Ir(C₂H₄)₂(acetylacetonate) adsorbed on the Ir(211) surface pre-covered by 2.2 B atoms per nm², 1.82 nm² cell, acac: acetylacetonate by rev-vdW-DF2 (remark: it may split as it lands) → shortest Ir-B distance (adsorbate Ir, surface B) 2.20 angstrom, shortest adsorbate-surface Ir-Ir bond length 2.73 angstrom, shortest C-Ir distance (adsorbate C, surface Ir) 2.17 angstrom, shortest H-Ir distance (adsorbate H, surface Ir) 1.83 angstrom, shortest O-Ir distance (adsorbate O, surface Ir) 2.12 angstrom, max. Ir-C bond length (adsorbate) 2.20 angstrom